Calculated properties

Si substituting for Ru at the Σ5 (310)[001] symmetric tilt grain boundary in CsCl-type RuAl, substituting on the most compressed Ru site, one solute atom per 0.84 nm² by r²SCAN (remark: not checked against measurements) -> segregation energy relative to a substitutional site in bulk RuAl (negative = favorable segregation) 0.75 eV